Computed values

Compound & Symmetry & Method & Result & expt. \\
\hline
monoclinic Ba2BiSbO6 & - & DFT-r2SCAN & mass density 7.41 g/cm3; energy relative to competing phases -42 meV atom⁻¹; cohesive energy 4.83 eV/atom & - \\
BaZn(OH)4 & P4bm & r²SCAN+rVV10 & mass density 4.04 g/cm3; energy relative to competing phases 41 meV atom⁻¹; cohesive energy 4.08 eV/atom & - \\
chalcopyrite zinc silicon phosphide & #122 & DD-r²SCANH with spin-orbit coupling & calculated E_g 2.1 eV & band gap 2.13 eV (chalcopyrite, 300 K, pseudodirect, undoped) \\
LiFe2OF5 & #8 & PBE+U & E(lowest non-altermagnetic order) − E(lowest altermagnetic order) 35.4 meV per magnetic atom; avg. altermagnetic splitting ΔE_avg 0.039 eV; maximum altermagnetic spin splitting 0.23 eV & - \\
Li3V2O5 & #1 & r²SCAN+U & maximum magnetic moment on an individual atom 1.45 μB; magnetisation μ_0M 0.00 T; magnetic energy difference ΔE = E_other − E_FM (lowest-energy other order) -18 meV per magnetic atom & - \\
antiperovskite Ni3CdC & - & DFT-r2SCAN & volume per atom 11 Å³/atom & - \\
Al3O3N & #46 & DFT-r2SCAN & mass density 3.72 g/cm3; energy relative to competing phases 70 meV atom⁻¹; cohesive energy 6.20 eV/atom & Al3O3N (cubic, Fd-3m): density 3.78 g/cm³ (calculated from lattice parameter) \\
Cs2CoCrO4 & I-4 & r²SCAN+rVV10 & volume per atom 17 Å³/atom & - \\
CoSnF6 & #148 & r²SCAN+U & mass density 4.52 g/cm3; energy relative to competing phases -73 meV atom⁻¹ & - \\
UZr2O6 & #59 & r²SCAN+rVV10 & E_f -3.7 eV/atom & - \\
TbThN2F & #156 & DFT-r2SCAN & E_f -2.5 eV/atom & - \\
(SBr3)(SO3Cl) & #143 & r²SCAN+D4 & mass density 2.51 g/cm3; energy relative to competing phases 113 meV atom⁻¹ & - \\
RbUF4 & #57 & DFT-r2SCAN & volume per atom 18 Å³/atom & - \\
KHf2AsSe3 & #2 & DFT-HSE06 & calculated E_g^dir 1.05 eV & - \\
GdFe4Zn2Al6 & #71 & DFT-r2SCAN & net magnetic moment μ 0.1 Bohr magnetons per atom & - \\
RbTl2SbF6 & #1 & r²SCAN+rVV10 & volume per atom 20 Å³/atom & - \\